{"compound": "SnF4(001)", "system": "reaction Sn(SCH3)* + 3 F* → Sn vacancy + SnF3(SCH3)(g) at a top Sn atom (originally bonded to 6 F), 1.65 nm² cell", "method": "r2SCAN+rVV10", "remark": "not checked against measurements", "ΔE_des of the etch product [eV]": 4.66}
{"compound": "fluorinated (-111) facet of m-ZrO2 carrying 18.0 F per square nanometre", "system": "reaction Zr(NH3)* + 4 F* → Zr vacancy + ZrF4(NH3)(g) at a top Zr atom (originally bonded to 6 F; already out on the surface, 6.4 Å from its lattice site), in a rebuilt form of the surface, 1.33 nm² cell", "method": "r2SCAN+rVV10", "remark": "not checked against measurements; includes a rearrangement of the surface; the surface has many rebuilt forms, and lower ones may exist; the surface is metastable, as it has a lower form", "ΔE_des of the etch product [eV]": 2.93}
{"compound": "CuCl2(001) facet", "system": "reaction Cu(OiPr)* + Cl* → Cu vacancy + CuCl(OiPr)(g) at a top Cu atom (originally bonded to 4 Cl), 1.67 nm² cell", "method": "rev-vdW-DF2//r2SCAN+rVV10", "remark": "not checked against measurements; a lower magnetic state may exist; its electronic state is in doubt", "ΔE_des of the etch product [eV]": 2.64}
{"compound": "GaF3(01-12) with an extra GaF3 formula unit", "system": "reaction Ga(NH3)2* + 3 F* → GaF3(NH3)2(g) at the added Ga atom (originally bonded to 6 F), 2.01 nm² cell", "method": "r2SCAN+rVV10", "remark": "not checked against measurements; a state may be metastable", "ΔE_des of the etch product [eV]": 3.81}
{"compound": "fluorinated rutile SnO2(110) surface with F coverage of 9.3 nm⁻²", "system": "reaction SnH4* → Sn vacancy + SnH4(g) at a top Sn atom (originally bonded to 5 O and 1 F), 1.29 nm² cell", "method": "r2SCAN+rVV10", "remark": "not checked against measurements; a state may be metastable; sensitive to the slab's thickness; the last uptake includes an O atom's return to its site", "ΔE_des of the etch product [eV]": 1.05}
{"compound": "LaCl3(10-10)", "system": "reaction La(CF3COO)3* → La vacancy + La(CF3COO)3(g) at a top La atom (originally bonded to 8 Cl), 1.96 nm² cell", "method": "r2SCAN+rVV10", "remark": "not checked against measurements", "ΔE_des of the etch product [eV]": 5.20}
{"compound": "fluorinated bixbyite Y2O3(111), with 3.1 F per nm²", "system": "reaction Y(py)* + 3 F* → Y vacancy + YF3(py)(g) (py = pyridine) at a top Y atom (originally bonded to 3 O and 3 F), 1.94 nm² cell", "method": "r2SCAN+rVV10", "remark": "not checked against measurements; a state may be metastable", "ΔE_des of the etch product [eV]": 7.99}
{"compound": "bare β-Ga2O3(010)", "system": "reaction GaCl3(N2H4)* + 3 H* (on O) → Ga vacancy holding 3 H + GaCl3(N2H4)(g) at a top Ga atom (originally bonded to 3 O), 1.37 nm² cell", "method": "r2SCAN+rVV10", "remark": "not checked against measurements; a state may be metastable; the surface is metastable, as it has a lower form", "ΔE_des of the etch product [eV]": 3.92}
{"compound": "(100)-oriented β-ZrF4 surface", "system": "reaction Zr(CF3COO)2* + 2 F* → Zr vacancy + ZrF2(CF3COO)2(g) at a top Zr atom (originally bonded to 6 F), 1.54 nm² cell", "method": "ωB97M-V//r2SCAN+rVV10", "remark": "not checked against measurements", "ΔE_des of the etch product [eV]": 4.38}
{"compound": "BaF2(111) facet", "system": "reaction BaCl2* → Ba vacancy + BaCl2(g) at a top Ba atom (originally bonded to 7 F), 1.48 nm² cell", "method": "ωB97M-V//r2SCAN+rVV10", "remark": "not checked against measurements", "ΔE_des of the etch product [eV]": 6.20}
{"compound": "α-AlF3(01-12), six-coordinated site", "system": "reaction Al(NMe2)2* + F* → Al vacancy + AlF(NMe2)2(g) at a top Al atom (originally bonded to 6 F), 1.92 nm² cell", "method": "r2SCAN+rVV10", "remark": "not checked against measurements; a state may be metastable", "ΔE_des of the etch product [eV]": 5.27}
{"compound": "non-crystalline ZrF4", "system": "reaction Zr(C2H5)4* → Zr vacancy + Zr(C2H5)4(g) at a top Zr atom (originally bonded to 6 F), 1.39 nm² cell", "method": "RPBE//r2SCAN+rVV10", "remark": "not checked against measurements; one site of one small amorphous model", "ΔE_des of the etch product [eV]": -0.13}
{"compound": "CuCl(110) facet", "system": "reaction Cu(en)* + Cl* → Cu vacancy + CuCl(en)(g) (en = ethylenediamine) at a top Cu atom (originally bonded to 3 Cl), 1.60 nm² cell", "method": "rev-vdW-DF2//r2SCAN+rVV10", "remark": "not checked against measurements; the whole slab distorted, so it may not be the real surface", "ΔE_des of the etch product [eV]": 2.26}
{"compound": "MnCl2(10-14)", "system": "reaction Mn(C2H5)2* → Mn vacancy + Mn(C2H5)2(g) at a top Mn atom (originally bonded to 5 Cl), 1.58 nm² cell", "method": "RPBE//r2SCAN+rVV10", "remark": "not checked against measurements; a state may be metastable", "ΔE_des of the etch product [eV]": 0.13}
{"compound": "(111)-oriented β-PbF2 surface", "system": "reaction PbCl* + F* → Pb vacancy + PbFCl(g) at a top Pb atom (originally bonded to 7 F), 1.35 nm² cell", "method": "HSE06-D3(BJ)//r2SCAN+rVV10", "remark": "not checked against measurements; may include a rearrangement of the surface; the vacancy's form may be peculiar to r2SCAN+rVV10", "ΔE_des of the etch product [eV]": 2.98}
{"compound": "Cl-terminated (-111) surface of monoclinic HfO2 with 9.2 Cl atoms per nm²", "system": "reaction Hf(OiPr)3* + Cl* → Hf vacancy + HfCl(OiPr)3(g) at a top Hf atom (originally bonded to 4 O and 3 Cl), 1.31 nm² cell", "method": "r2SCAN+rVV10", "remark": "not checked against measurements; includes the strain of a crowded layer; may include a rearrangement of the surface", "ΔE_des of the etch product [eV]": 2.55}
{"compound": "α-Al2O3(0001) slab with a fluorinated surface holding 10.2 F per nm²", "system": "reaction Al(acnac)* + 2 F* → Al vacancy + AlF2(acnac)(g) (acnac = 4-iminopent-2-en-2-olate) at a top Al atom (originally bonded to 3 F and 3 O), in a rebuilt form of the surface, 1.37 nm² cell", "method": "HSE06-D3(BJ)//r2SCAN+rVV10", "remark": "not checked against measurements; the surface has many rebuilt forms, and lower ones may exist", "ΔE_des of the etch product [eV]": 5.47}
{"compound": "α-PdCl2(110)", "system": "reaction Pd(N2H4)* + 2 Cl* → Pd vacancy + PdCl2(N2H4)(g) at a top Pd atom (originally bonded to 4 Cl), 1.55 nm² cell", "method": "rev-vdW-DF2//r2SCAN+rVV10", "remark": "not checked against measurements", "ΔE_des of the etch product [eV]": 3.39}
{"compound": "CaF2(111)", "system": "reaction Ca(NMe2)* + F* → Ca vacancy + CaF(NMe2)(g) at a top Ca atom (originally bonded to 7 F), 1.52 nm² cell", "method": "HSE06-D3(BJ)//r2SCAN+rVV10", "remark": "not checked against measurements", "ΔE_des of the etch product [eV]": 5.99}
{"compound": "SrF2(111)", "system": "reaction Sr(NMe2)2* → Sr vacancy + Sr(NMe2)2(g) at a top Sr atom (originally bonded to 7 F), 1.29 nm² cell", "method": "HSE06-D3(BJ)//r2SCAN+rVV10", "remark": "not checked against measurements", "ΔE_des of the etch product [eV]": 5.76}
{"compound": "non-crystalline HfOF2", "system": "reaction Hf(NMe2)2* + 2 F* → Hf vacancy + HfF2(NMe2)2(g) at a top Hf atom (originally bonded to 6 F), 1.39 nm² cell", "method": "HSE06-D3(BJ)//r2SCAN+rVV10", "remark": "not checked against measurements; one site of one small amorphous model", "ΔE_des of the etch product [eV]": 3.34}
{"compound": "NiCl2(10-14) with an extra NiCl2 formula unit", "system": "reaction NiH2* → NiH2(g) at the added Ni atom (originally bonded to 4 Cl), 1.44 nm² cell", "method": "r2SCAN+rVV10", "remark": "not checked against measurements; a state may be metastable; another spin state is close in energy", "ΔE_des of the etch product [eV]": 2.32}
{"compound": "surface-fluorinated bixbyite In2O3(111) (F coverage: 3.4 atoms/nm²)", "system": "reaction In(N2H4)* + 3 F* → In vacancy + InF3(N2H4)(g) at a top In atom (originally bonded to 3 O and 3 F), 1.78 nm² cell", "method": "rev-vdW-DF2//r2SCAN+rVV10", "remark": "not checked against measurements; a state may be metastable", "ΔE_des of the etch product [eV]": 4.92}
{"compound": "CoCl2(10-14) with one added CoCl2 unit", "system": "reaction CoH* + Cl* → CoHCl(g) at the added Co atom (originally bonded to 4 Cl), 1.49 nm² cell", "method": "rev-vdW-DF2//r2SCAN+rVV10", "remark": "not checked against measurements; a structure isn't fully relaxed; its electronic state is in doubt", "ΔE_des of the etch product [eV]": 2.11}